First-principles data

hydroxylated m-ZrO2(-111) slab with 4.5 bridge-bonded OH per nm² of surface, Zr atom (in C5H6OZr; bonded to O and 5 C, and to 3 O of the surface) of the adsorbed product of the step (O)2Zr(C5H5)(NMe2)* + H2O → (O)2Zr(C5H5)(OH)* + HNMe2 (earlier: ZrCp(NMe2)3 binds at O-H and loses NMe2 as HNMe2, then the grafted group loses NMe2 as HNMe2 to another O-H), coverage 0.75 per nm² / r2SCAN ΔSCF on r2SCAN+rVV10 geometries (remark: not checked against measurements; the product may have lower forms; less sure for a transition metal in a compound) / core-level Zr 3d5/2 binding-energy shift (relative to Zr bonded to 3 N and 5 C in gaseous ZrCp(NMe2)3) 0.39 eV / initial-state part of the Zr 3d5/2 shift (relative to Zr bonded to 3 N and 5 C in gaseous ZrCp(NMe2)3) 1.11 eV / final-state (screening) part of the Zr 3d5/2 shift (relative to Zr bonded to 3 N and 5 C in gaseous ZrCp(NMe2)3) -0.72 eV